{"compound": "AlGaIn2As4", "space_group": "Pm", "system": "Te atom occupying an As lattice site (Te_As) (next to 1 Ga and 3 In), 1 in 16", "method": "r²SCAN+D3(BJ)-ATM", "remark": "doubtful: it includes the strain energy of another functional's geometry", "energy of substitution [eV]": 0.92}
{"compound": "Sc2Se3 (scandium(III) selenide)", "space_group": "C2/m", "system": "Cl atom occupying a Se lattice site (Cl_Se) (site 1 of 2), 1 in 18", "method": "r²SCAN-L", "remark": "doubtful: it includes the strain energy of another functional's geometry", "energy of substitution [eV]": -0.39}
{"compound": "haradaite (VSrSi2O7)", "system": "P atom occupying an O lattice site (P_O) (site 4 of 4), 1 in 28", "method": "DFT-r2SCAN", "energy of substitution [eV]": 6.77}
{"compound": "Ti2Hf3Ge3", "space_group": "P6_3/mcm", "system": "Si atom occupying a Ge lattice site (Si_Ge), 1 in 12", "method": "optB88-vdW", "remark": "doubtful: it includes the strain energy of another functional's geometry", "energy of substitution [eV]": -0.29}